Simulation summary

formula	symmetry	method	remark	bulk elastic modulus [GPa]
BaCaAuP	F-43m	PBEsol	-	50
GeInF₅	C2/c, no. 15	PBEsol	doubtful: it relaxed to a cell whose proportions differ from the given one's by over 8%	24
WMoRuPt	Pmmm, no. 47	PBEsol	-	323
B₃Al₂P₄As	R3m, no. 160	PET-MAD-S 1.6 (machine-learned potential)	-	108
Hf₂GaN	P6₃/mmc, no. 194	PET-OMat-S (machine-learned potential)	-	154
Pb₄GeSn₃	P4̄3m, no. 215	PET-OMat-S (machine-learned potential)	-	31
CaCdO2	R-3m	LDA	-	140
V₄CN	P3̄m1, no. 164	SevenNet-l3i5 (machine-learned potential)	-	211
TaPtGe	P21/m	PBEsol	-	199
HfW4S10	C2/m	rVV10	-	49
Ti₂GaP	R3̄m, no. 166	PET-MAD-S 1.6 (machine-learned potential)	-	121
Rb2ZnF6	Fm-3m	PBEsol	-	19